Simulation summary

compound	symmetry	method	result
monoclinic Pb₂Mn₃(HPO₄)₂(PO₄)₂	P2₁/c, No. 14	r²SCAN+U	number of electrons in occupied 6s states per Pb atom 1.9; Pb 6s-band center vs. VBM (occupied states) -6.18 eV; number of electrons in occupied 6p states per Pb atom 0.8; Pb 6p-band center vs. VBM (occupied states) -4.46 eV; number of electrons in occupied 3d states per Mn atom 5.2; Mn 3d-band center vs. VBM (occupied states) -2.04 eV
monoclinic Ba₃Pt₃In	C2/m, No. 12	DFT (r2SCAN)	number of electrons in occupied 5p states per In atom 2.2; EF-referenced center of mass of the occupied In 5p partial DOS -3.07 eV
ZrSb(PO4)3	R3c	DFT (r2SCAN)	number of electrons in occupied 3p states per P atom 1.0; P 3p-band center vs. VBM (occupied states) -5.15 eV; number of electrons in occupied 2p states per O atom 5.0; O 2p-band center vs. VBM (occupied states) -2.82 eV
tetragonal Sr₂ZnGa₃Ge₄	P-4m2, No. 115	DFT (r2SCAN)	number of electrons in occupied 3d states per Zn atom 10; EF-referenced center of mass of the occupied Zn 3d partial DOS -7.76 eV; number of electrons in occupied 4s states per Ga atom 1.2; EF-referenced center of mass of the occupied Ga 4s partial DOS -6.99 eV; number of electrons in occupied 4p states per Ga atom 2.2; EF-referenced center of mass of the occupied Ga 4p partial DOS -4.43 eV
ScVAs	Pnma	DFT (r2SCAN)	number of electrons in occupied 4p states per As atom 3.9; EF-referenced center of mass of the occupied As 4p partial DOS -4.09 eV
rhombohedral Ca₂Pd₇	R-3m, No. 166	DFT (r2SCAN)	number of electrons in occupied 4d states per Pd atom 9.4; EF-referenced center of mass of the occupied Pd 4d partial DOS -2.58 eV
Fr2Pu3O8(TeO3)2	P-1	r²SCAN+U	number of electrons in occupied 5p states per Te atom 1.9; Te 5p-band center vs. VBM (occupied states) -4.10 eV; number of electrons in occupied 2p states per O atom 4.6; O 2p-band center vs. VBM (occupied states) -2.65 eV
Ti₂ZnC MAX phase	-	DFT (r2SCAN)	number of electrons in occupied 3d states per Ti atom 2.9; EF-referenced center of mass of the occupied Ti 3d partial DOS -2.07 eV; number of electrons in occupied 3d states per Zn atom 10; EF-referenced center of mass of the occupied Zn 3d partial DOS -6.82 eV; number of electrons in occupied 2p states per C atom 3.4; EF-referenced center of mass of the occupied C 2p partial DOS -3.41 eV
Ba3InRu2O9	P63/mmc	DFT (r2SCAN)	number of electrons in occupied 5p states per Ba atom 5.9; Ba 5p-band center vs. VBM (occupied states) -11.97 eV; number of electrons in occupied 5s states per In atom 0.5; In 5s-band center vs. VBM (occupied states) -7.23 eV; number of electrons in occupied 5p states per In atom 0.7; In 5p-band center vs. VBM (occupied states) -5.05 eV
monoclinic Y₂Te	C2/m, No. 12	r²SCAN+rVV10	number of electrons in occupied 4d states per Y atom 2.2; EF-referenced center of mass of the occupied Y 4d partial DOS -1.78 eV; number of electrons in occupied 5s states per Te atom 1.6; EF-referenced center of mass of the occupied Te 5s partial DOS -12.59 eV; number of electrons in occupied 5p states per Te atom 4.4; EF-referenced center of mass of the occupied Te 5p partial DOS -4.35 eV
orthorhombic KCaAt₃	Cmcm, No. 63	r²SCAN+rVV10	number of electrons in occupied 3p states per K atom 6.0; K 3p-band center vs. VBM (occupied states) -13.17 eV; number of electrons in occupied 6p states per At atom 5.7; At 6p-band center vs. VBM (occupied states) -1.25 eV
Zr2GaAl2	Fdd2	DFT (r2SCAN)	number of electrons in occupied 3p states per Al atom 2.2; EF-referenced center of mass of the occupied Al 3p partial DOS -2.80 eV
monoclinic C₁₃H₁₃N₃O₄	Pc, No. 7	r²SCAN+rVV10	number of electrons in occupied 2p states per C atom 2.7; C 2p-band center vs. VBM (occupied states) -5.00 eV; number of electrons in occupied 1s states per H atom 0.6; H 1s-band center vs. VBM (occupied states) -6.05 eV; number of electrons in occupied 2p states per O atom 4.5; O 2p-band center vs. VBM (occupied states) -3.27 eV
monoclinic Sc₈TiGa₂	C2/m, No. 12	DFT (r2SCAN)	number of electrons in occupied 4p states per Ga atom 2.8; EF-referenced center of mass of the occupied Ga 4p partial DOS -2.00 eV
PbGa4S7	Pc	DFT (r2SCAN)	number of electrons in occupied 6s states per Pb atom 1.9; Pb 6s-band center vs. VBM (occupied states) -6.57 eV; number of electrons in occupied 6p states per Pb atom 1.4; number of electrons in occupied 4s states per Ga atom 1.0; Ga 4s-band center vs. VBM (occupied states) -7.20 eV; number of electrons in occupied 4p states per Ga atom 1.7
monoclinic K2TeBr6	P21/c	r²SCAN+rVV10	number of electrons in occupied 3p states per K atom 6.0; K 3p-band center vs. VBM (occupied states) -12.38 eV; number of electrons in occupied 5s states per Te atom 2.0; Te 5s-band center vs. VBM (occupied states) -10.83 eV; number of electrons in occupied 5p states per Te atom 2.9; number of electrons in occupied 4p states per Br atom 5.4
tetragonal La₂Pd₄AuZn₃	P-4m2, No. 115	DFT (r2SCAN)	number of electrons in occupied 5d states per Au atom 9.7; EF-referenced center of mass of the occupied Au 5d partial DOS -4.64 eV; number of electrons in occupied 3d states per Zn atom 10; EF-referenced center of mass of the occupied Zn 3d partial DOS -7.32 eV
Ca5Sn3S11	P-1	r²SCAN+rVV10	number of electrons in occupied 5s states per Sn atom 1.2; Sn 5s-band center vs. VBM (occupied states) -8.16 eV; number of electrons in occupied 5p states per Sn atom 2.0; number of electrons in occupied 3p states per S atom 5.0; S 3p-band center vs. VBM (occupied states) -1.73 eV
monoclinic Ag₂Au₂In	C2/m, No. 12	DFT (r2SCAN)	number of electrons in occupied 5p states per In atom 2.5; EF-referenced center of mass of the occupied In 5p partial DOS -3.80 eV
MnAgZn3	Cmcm	DFT (r2SCAN)	number of electrons in occupied 3d states per Mn atom 5.7; EF-referenced center of mass of the occupied Mn 3d partial DOS -3.16 eV; number of electrons in occupied 4d states per Ag atom 9.9; EF-referenced center of mass of the occupied Ag 4d partial DOS -5.27 eV; number of electrons in occupied 3d states per Zn atom 10; EF-referenced center of mass of the occupied Zn 3d partial DOS -7.79 eV
hexagonal Te₂Se	P6₃/mmc, No. 194	r²SCAN+rVV10	number of electrons in occupied 5s states per Te atom 2.0; EF-referenced center of mass of the occupied Te 5s partial DOS -11.83 eV; number of electrons in occupied 5p states per Te atom 3.8; EF-referenced center of mass of the occupied Te 5p partial DOS -3.90 eV; number of electrons in occupied 4p states per Se atom 4.4; EF-referenced center of mass of the occupied Se 4p partial DOS -2.81 eV
hexagonal LaSc₂Ni₉	P6₃/mmc, No. 194	DFT (r2SCAN)	number of electrons in occupied 3d states per Ni atom 8.9; EF-referenced center of mass of the occupied Ni 3d partial DOS -1.93 eV
tetragonal Ho₂InGe₂	P4/mbm, No. 127	DFT (r2SCAN)	number of electrons in occupied 5d states per Ho atom 2.2; EF-referenced center of mass of the occupied Ho 5d partial DOS -2.73 eV; number of electrons in occupied 5s states per In atom 1.1; EF-referenced center of mass of the occupied In 5s partial DOS -5.82 eV; number of electrons in occupied 5p states per In atom 2.0; EF-referenced center of mass of the occupied In 5p partial DOS -3.52 eV
half-Heusler ErPtBi	-	DFT (r2SCAN)	number of electrons in occupied 5d states per Er atom 2.1; EF-referenced center of mass of the occupied Er 5d partial DOS -3.13 eV; number of electrons in occupied 5d states per Pt atom 9.0; EF-referenced center of mass of the occupied Pt 5d partial DOS -3.93 eV; number of electrons in occupied 6s states per Bi atom 1.7; EF-referenced center of mass of the occupied Bi 6s partial DOS -11.89 eV